β-Si3N4(0001) with mixed OH/NH termination (6.0 and 6.0 groups per nm², respectively), aniline adsorbed, 1.50 nm² cell
functional: transition-state theory on r²SCAN+rVV10
remark: not checked against measurements; the slab has a lower form
Arrhenius activation energy for molecular desorption (250 °C): 0.66 eV
lg(A/s⁻¹) for desorption of the undissociated molecule, T = 250 °C: 17.1
common logarithm of k_des in s⁻¹ for the molecularly adsorbed species leaving intact at 150 °C: 9.1
common logarithm of k_des in s⁻¹ for the molecularly adsorbed species leaving intact at 250 °C: 10.7
common logarithm of k_des in s⁻¹ for the molecularly adsorbed species leaving intact at 350 °C: 11.7
common logarithm of k_des in s⁻¹ for the molecularly adsorbed species leaving intact at 450 °C: 12.4

amorphous Si2N2O with 1.7 NH2, 3.4 OH and 3.4 NH per nm², (tert-butyl)phosphine adsorbed, 1.18 nm² cell
functional: transition-state theory on ωB97M-V//r²SCAN+rVV10
remark: not checked against measurements; one patch of a glass that a learned potential made; the slab has a lower form
Arrhenius activation energy for molecular desorption (250 °C): 0.46 eV
common logarithm of k_des in s⁻¹ for the molecularly adsorbed species leaving intact at 150 °C: 10.6
common logarithm of k_des in s⁻¹ for the molecularly adsorbed species leaving intact at 250 °C: 11.7
common logarithm of k_des in s⁻¹ for the molecularly adsorbed species leaving intact at 350 °C: 12.4
common logarithm of k_des in s⁻¹ for the molecularly adsorbed species leaving intact at 450 °C: 12.8